Calculated properties

We ran DFT (PBEsol) on magnesium- and tin-codoped wurtzite AlN, with 4.17% and 4.17% of cation sites occupied, respectively (stress-free, one quasi-random Al44Mg2Sn2N48 cell, uniform polarization reversal through the layered hexagonal structure) (remark: not checked against measurements) and found that its switching barrier E_b is 197.1 meV per formula unit, its energy offset of the reversed-polarization state from the starting state, without dopant migration is 2.3 meV per formula unit and its spontaneous polarisation along c, taken as half the switched charge is 131.7 μC cm⁻².
When Ta(OEt)5 adsorbed on bare Cu(111) (coverage 0.67 per nm², intact) is calculated with r2SCAN+rVV10 (remark: this method missed its lab check; counts from the monomer, though the vapour can be largely dimers), the adsorption energy (negative if bound) is -1.83 eV.